When Co_Si (site 7 of 7) in rhombohedral GeSi7 (R3m, rhombohedral) (1 in 28) is calculated with TPSS (remark: doubtful: it includes the strain energy of another functional's geometry), the substitution energy is 1.8 eV.